Within r2SCAN ΔSCF on r2SCAN+rVV10 geometries, a surface Hf atom (bonded to 6 O, and to S of the adsorbate; 1.8 Å below the adsorbate-free surface's top heavy atom) beside intact adsorbed PhSH on (-111)-oriented monoclinic HfO₂ after surface hydroxylation (2.3 × 10¹⁴ terminal and 2.3 × 10¹⁴ bridging OH groups/cm²) (surface coverage 0.76 nm⁻²) (remark: its lab check passed, but had no case like this; less sure for a transition metal in a compound) is found to have a Hf 4f7/2 chemical shift referenced to the substrate's own Hf 4f7/2 line of 0.04 eV, a Hf 4f7/2 core-level shift excluding final-state screening, relative to the same line of the substrate of 0.07 eV and a final-state term of ΔE_B(Hf 4f7/2) relative to the substrate peak of -0.03 eV.